Calculated properties

According to PBE0-D3(BJ)//ωB97X-D3(BJ), the prereaction complex for the ligand exchange SiHCl(CH3)2(g) + AlH3(g) → SiH2ClCH3(g) + AlH2(CH3)(g) (singlet) (remark: not checked against measurements) has an enthalpy at 298 K with respect to the infinitely separated reactants of -46.7 kJ mol⁻¹.

According to HSE06 on r2SCAN geometries, a Zn atom (bonded to 4 O; to 5 O without the defect; 2.28 Å from the defect) at an O vacancy holding one H (charge -1; as H on metal; the missing O was bonded to 1 Ga and 3 Zn; nearest metals Ga at 1.7 Å, Zn at 1.8 Å, Zn at 2.3 Å, Zn at 2.6 Å and Zn at 3.1 Å) in amorphous ternary oxide containing gallium and zinc in a mole ratio of 1 to 5 (remark: such values missed their lab check; a learned potential made the glass; it may ionize in a larger cell; metals trap two of the electrons, and in HSE06 such forms are almost never as stable as charge +1) has a ⁶⁷Zn NQCC (C_Q) of 23.2 MHz.

According to DFT-r2SCAN, migration of the Nb interstitial in zirconium disilicide (ZrSi2) (Cmcm) (axes c < a < b) has a Q_Bader(Nb), lowest-energy state of 0.18 e, a magnetic moment of the niobium atom in the minimum-energy configuration of 0 μB, a ground-state relaxation volume of 29.3 Å^3, a shortest Nb–Si interatomic distance in the most stable configuration of 2.38 Å and a shortest Nb–Zr interatomic distance in the most stable configuration of 2.89 Å.

According to rev-vdW-DF2, the band of the bend of CH bonded to two C and Co (the 2nd highest in wavenumber of 6 such; one mode per cell) at the reacting site after the step CoCp(CO)2 → Co(C5H5)(CO)* + CO* on bare Ru(0001) (1.0 nm² cell) (remark: not checked against measurements; the product may have lower forms) has an IIR per cell (E ⊥ surface) of 0.0 km/mol.

At the DD-RSH-CAM level, a Pt substitutional on B in zinc blende boron phosphide (F-43m) shows a 300 K emission peak width (FWHM) for capture of a CBM electron by the +1 charge state of 0.21 eV.

According to DFT-HSE06, a Ga–N defect pair (Ga(In)–N(O)) in bixbyite indium oxide (Ia-3) (in its lowest form at each charge) (remark: not checked against measurements) has a ΔE^f (q = +1, EF = Ev, hydrostatic, ΔV/V0 = -1.5%) of -71 meV, a ΔE^f (q = +1, EF = Ev, hydrostatic, ΔV/V0 = +1.5%) of 62 meV, a change in defect formation energy at -2% biaxial strain in the (001) plane, most favorable orientation, charge state +1, Fermi level at the VBM of -291 meV, a change in defect formation energy at +2% biaxial strain in the (001) plane, most favorable orientation, charge state +1, Fermi level at the VBM of -31 meV, a ΔE_form (-1% strain, uniaxial stress ∥ [110], q = +1, EF at VBM, most stable orientation) of -94 meV and a ΔE_form (+1% strain, uniaxial stress ∥ [110], q = +1, EF at VBM, most stable orientation) of -70 meV.

According to DFT-r2SCAN, a Zn atom (bonded to 5 O; 2.84 Å from the defect) at interstitial H (charge -1; as a hydroxyl; nearest metals Ga at 2.4 Å, Zn at 2.5 Å, In at 2.6 Å, Zn at 2.8 Å and Zn at 2.8 Å) in amorphous multicomponent oxide with In, Ga and Zn cations in a mole ratio of 1:3:2 (remark: not checked against measurements; a learned potential made the glass; metals trap two of the electrons, and in HSE06 such forms are almost never as stable as charge +1; without the cell's charged background, about 0.2 eV higher per unit of positive charge; with the core hole its sign may differ) has an initial-state Zn 1s core-level binding energy shift relative to the Zn average in the defect-free film of 0.23 eV and a ΔEB(Zn 1s, initial state) with respect to the same site in the defect-free cell of 0.19 eV.

According to LAK on r2SCAN geometries, an O atom (bonded to 3 In and 1 Zn; 3.00 Å from the defect) at an O vacancy with one H 3.4 Å away (charge -1; as H on metal; the missing O was bonded to 3 In and 1 Zn; the metals nearest to the vacant site are Zn at 1.6 Å, In at 1.9 Å, In at 1.9 Å, In at 2.8 Å and In at 3.4 Å) in amorphous ternary oxide containing indium and zinc in a mole ratio of 1 to 1 (remark: such values missed their lab check; a learned potential made the glass; it may ionize in a larger cell; metals trap two of the electrons, and in HSE06 such forms are almost never as stable as charge +1) has an electric quadrupole coupling constant C_Q of the O-17 nucleus of -1.16 MHz.

According to harmonic transition-state theory on r2SCAN+rVV10//rev-vdW-DF2, dissociation of adsorbed Al(CH3CH(CH2)CH3)2(Cp) into Al(CH3CH(CH2)CH3)2 and Cp, both adsorbed, on Al-terminated NiAl(100) (remark: the same calculation in rev-vdW-DF2 missed its lab check on barriers; the barrier may be far too high, as the path may not begin at the reactant's lowest pose; the path may not begin at the reactant's pose) has a log10 of the reverse rate constant in s⁻¹ at 300 °C, per site at unit coverages of -5.6 and a log10 γ at 300 °C, γ = reaction probability per gas-surface collision of 0.0.

At the LAK on r2SCAN geometries level, an O atom (bonded to 1 Ga and 2 Zn; 3.84 Å from the defect) at an O vacancy (charge +2; the missing O was bonded to 2 Ga and 1 Zn; nearest metals Ga at 1.7 Å, Ga at 2.3 Å, Zn at 2.5 Å, Ga at 3.4 Å and Zn at 3.7 Å) in amorphous multicomponent oxide with In, Ga and Zn cations in a mole ratio of 2:3:1 (remark: such values missed their lab check; a learned potential made the glass; includes a lasting rearrangement of the glass) shows an electric quadrupole coupling constant C_Q of the O-17 nucleus of 3.51 MHz.

At the HSE06 on r2SCAN+rVV10 geometries level, a free-standing (112) slab of tetragonal (P42/nmc) ZrO2 with 8 cation layers (indexed on a 3.6 × 3.6 × 5.2 Å cell, bare) (remark: not checked against measurements; it may have no barrier to the lower form; only metastable) shows a magnitude of the vacuum-level step across the film of 0.01 eV.

At the DFT-r2SCAN level, Ta at the Rh Σ3 (111)[1-10] symmetric tilt GB (fcc) (one solute atom per 0.75 nm²) (remark: only its sign was checked against measurements; the host has moments that may be an artifact) shows a ΔW_sep per solute atom (Rice-Wang), solute at the most stable site of either fracture surface, negative for embrittlement of -0.33 eV and a work of separation with solute minus that without, per area (solute at the most stable site of either fracture surface) of -0.07 J/m2.

According to r2SCAN+rVV10, the reaction O-H* + TiCl4 → O-TiCl3* + HCl (first ligand exchange) on GaN(0001), with OH on three in four of the top Ga atoms and H2O on the rest (1.05 nm² cell) (remark: other bonds change too; the polar slab has an unscreened field; the saddle may be that of another motion) has a difference in zero-point energy between the transition state and the adsorbed state of -0.03 eV and a zero-point correction to ETS, with the separated reactants as the zero of energy of -0.01 eV.

At the r2SCAN+rVV10 level, Pt₁ on 3% biaxially strained (tensile) monolayer WSe2 (remark: this method missed its lab check on metal adatoms) shows an energy of adsorption from the free atom (negative for stable adsorption) of -2.947 eV.

At the G0W0@ωB97X-D3(BJ)//ωB97X-D3(BJ) level, gaseous Si(O)H (name: hydridooxosilicon) (remark: not checked against measurements) shows an electron binding energy of occupied level 1, numbered downward from the highest with degenerate levels taken together of 9.9 eV, an electron binding energy of occupied level 2, numbered downward from the highest with degenerate levels taken together of 11.5 eV, an electron binding energy of occupied level 3, numbered downward from the highest with degenerate levels taken together of 12.0 eV, an electron binding energy of occupied level 4, numbered downward from the highest with degenerate levels taken together of 12.3 eV, an electron binding energy of occupied level 5, numbered downward from the highest with degenerate levels taken together of 12.9 eV and an electron binding energy of occupied level 6, numbered downward from the highest with degenerate levels taken together of 13.7 eV.

According to rev-vdW-DF2, an Y adatom on bare AlN(10-10) (remark: the same calculation in r2SCAN+rVV10 missed its lab check on barriers) has an Ea for hopping along the fast-diffusion direction of 0.739 eV and an adatom migration barrier for hopping in the second most favourable direction of 2.618 eV.